Calculated properties

SrIr2Sn2 in P4/nmm by r2SCAN => nearest neighbours (Ir–Sn) 2.65 Å, nearest neighbours (Sr–Sn) 3.43 Å
Sn2Au3Sr3 in Cmcm, No. 63 by r2SCAN => nearest neighbours (Au–Sn) 2.76 Å, nearest neighbours (Sr–Au) 3.33 Å
Na3SeF in Pm-3m, No. 221 by r2SCAN => nearest neighbours (Na–F) 2.24 Å, nearest neighbours (Na–Se) 3.17 Å
C16H10O6 in P21/c by r2SCAN+rVV10 => nearest neighbours (H–O) 0.99 Å, nearest neighbours (C–H) 1.08 Å, nearest neighbours (C–O) 1.22 Å, nearest neighbours (C–C) 1.38 Å
Sn3BaS4 in Pm, No. 6 by r2SCAN+rVV10 => nearest neighbours (Sn–S) 2.52 Å, nearest neighbours (Ba–S) 3.11 Å
Zr4NiS8 in C2/m, No. 12 by r2SCAN => nearest neighbours (Ni–S) 2.45 Å, nearest neighbours (Zr–S) 2.52 Å
C11H11Br2NO5 in P-1, No. 2 by r2SCAN+rVV10 => nearest neighbours (H–O) 0.98 Å, nearest neighbours (C–H) 1.08 Å, nearest neighbours (C–O) 1.21 Å, nearest neighbours (C–N) 1.28 Å, nearest neighbours (C–C) 1.33 Å, nearest neighbours (O–N) 1.36 Å
KPuO5As in C2/c, No. 15 by r2SCAN => nearest neighbours (As–O) 1.69 Å, nearest neighbours (Pu–O) 2.08 Å, nearest neighbours (K–O) 2.61 Å